DFT results

Crystal  Space group  System  Method  Remark  Conduction-band effective mass [mₑ]
ScB4N5  R3m  -  PBE  -  2.76
rhombohedral NbVLi<sub>2</sub>O<sub>6</sub>  R-3  using the Li<sub>2</sub>TaNbO<sub>6</sub> cell parameters  PBE  -  0.55
Rb2TaNbO6  Pmm2  at 5 GPa  PBE  -  0.47
hexagonal AlInO<sub>3</sub>  P6<sub>3</sub>/mmc  (10-10)-plane biaxial strain: +1%  r2SCAN  -  0.29
rhombohedral Zn<sub>5</sub>CdMg<sub>2</sub>O<sub>8</sub>  R3m  -  PBEsol  doubtful: the gap is so narrow that the bands may be inverted  0.16
monoclinic MoWO<sub>6</sub>  Pm  under biaxial strain of +3.6% in the (001) plane, other dimensions fixed  rev-vdW-DF2  doubtful  1.25
In2SeS  P63mc  -  PBEsol+D3  -  0.09
monoclinic MoWO<sub>4</sub>  Cm  -  LDA  doubtful  0.61
tetragonal Mg<sub>3</sub>F<sub>2</sub>Br<sub>4</sub>  I4/mmm  under biaxial strain of +2.4% in the (001) plane, other dimensions fixed  RPBE  -  0.38
thortveitite-type Cd<sub>2</sub>As<sub>2</sub>O<sub>7</sub>  -  (001)-plane biaxial strain: -0.75%  PBE  doubtful: the differences between the cells may be largely numerical noise or rounding  0.27
WMo3Te8  Pmm2  -  PBE  doubtful  0.48
Li4MgCdO4  C2/m  -  PBEsol  -  0.46